Computed values

1. epsilon-Cu3Sn in Pmmn, +1.5% shear strain between [010] and [100]: DFT-PBEsol lowest optical phonon frequency at Γ (imaginary shown as negative) 91.19 cm-1
2. In3AlAsSb3 in Pm: DFT-HSE06 formation energy -0.26 eV atom⁻¹
3. IrRu in I4_1/amd: PET-OMat-S (machine-learned potential) mean atomic volume 14.1 Å³ per atom
4. Sc4InN5 in Immm: DFT-PBEsol compression modulus 206 GPa
5. K4Pd2SO5 in Cm: SevenNet-l3i5 (machine-learned potential) Voigt–Reuss–Hill shear modulus 18.20 GPa, Hill-averaged Young's modulus 49.13 GPa, maximum zone-centre vibrational frequency of the computational cell 474.9 cm-1, Hill-averaged Poisson ratio 0.349, polycrystalline longitudinal elastic wave velocity vl 4.440 km s⁻¹, aggregate shear-wave velocity VS 2.136 km s⁻¹
6. Cu2InGaS4 in I-4: DFT-PBEsol mean atomic volume 19.5 Å³ per atom
7. CdAlSbSe in R3m, -1.2% biaxial strain in the (0001) plane: PET-OMat-S (machine-learned potential) E_strain 2.507 meV per atom, average in-plane stress (tensile positive) -1.120 GPa
8. Zn2STe in I-42d: DFT-r2SCAN (remark: without LO-TO splitting) highest optical phonon frequency at Γ 297 cm-1
9. InAlB2N4 in Pm: evGW@r²SCAN theoretical energy band gap 3.92 eV
10. calcium zirconate in R-3c: DFT-HSE06 theoretical min. direct gap 5.527 eV
11. vanadium monohydride in Cccm: DFT-PBEsol density of states within about 0.2 eV of the Fermi energy 0.339 states/eV per atom, Fermi velocity averaged over the Fermi surface 4.204 10⁵ m/s, Voigt–Reuss–Hill shear modulus 68.11 GPa, Hill-averaged Young's modulus 183.3 GPa, Hill-averaged Poisson ratio 0.346, polycrystalline longitudinal elastic wave velocity vl 7.189 km s⁻¹
12. CsTiO6Cl in P312, +1.2% biaxial strain in the (0001) plane: PET-OMAD-S (machine-learned potential) E_strain 3.310 meV per atom, average in-plane stress (tensile positive) 2.868 GPa